When MgTaCu2 (space group Pmmm) is calculated with PET-MAD-S 1.6 (machine-learned potential), the arithmetic mean of the Voigt and Reuss shear moduli is 47.36 GPa, the E_VRH is 124.4 GPa, the νH is 0.313, the polycrystalline P-wave velocity is 4.309 km s⁻¹, the vt (polycrystal) is 2.249 km s⁻¹ and the Debye temperature ΘD from the average sound velocity is 305.6 K. When MgLa₃N (space group Pm3̄m, cubic) is calculated with MACE-MPA-0 (machine-learned potential), the arithmetic mean of the Voigt and Reuss shear moduli is 24.78 GPa, the E_VRH is 63.44 GPa, the second-order elastic constant C11 is 74.90 GPa, the second-order elastic constant C12 is 34.67 GPa, the second-order elastic constant C44 is 28.49 GPa and the νH is 0.280.